| Formula | Symmetry | Functional | Result |
|---|---|---|---|
| Sr3CuMnO6 | C2/c | r2SCAN+U shifted to the HSE06 gap | absorption threshold for vertical transitions at α = 1 μm⁻¹ 3.77 eV; calculated optical absorption onset relative to E_g 0.14 eV; absorption threshold for vertical transitions at α = 10 μm⁻¹ 3.77 eV; optical absorption coefficient for vertical transitions at a wavelength of 589 nm 0.00 per μm; η_max of an ideal 0.5 μm thick solar cell (direct transitions only) 0.2 % |
| K2Cd2Ge2O7 | P-31m, No. 162 | r²SCAN | in-plane electron effective mass m*_ab 0.32 m_e; m_e* along c 0.34 m_e |
| FeAsP | Pmn21, No. 31 | r²SCAN | VB1–VB2 splitting 0.23 eV |
| TlLuMnSe3 | Cmcm | r2SCAN+rVV10 | effective mass of electrons 1.60 m_e |
| PbCd2MnO6 | P21/c, No. 14 | r2SCAN+U | μ_0M_s 0.30 T |
| ordered YMg0.5Zn1.5Pt2 | P-4m2, No. 115 | r²SCAN | density of states at the Fermi level 0.43 per eV per atom |
| ScMgZr2O | P4/mmm, No. 123 | r²SCAN | average QTAIM atomic volume of Sc 14.7 Å^3; average QTAIM atomic volume of Mg 6.8 Å^3; average QTAIM atomic volume of Zr 28.9 Å^3; average QTAIM atomic volume of O 11.1 Å^3 |
| SrCuScTeSe2 | Cmcm, No. 63 | r2SCAN+rVV10 | hull distance 51 meV atom⁻¹; cohesive energy 4.58 eV/atom; density ρ 5.41 g/cm³; formation energy with SOC -1.538 eV/atom |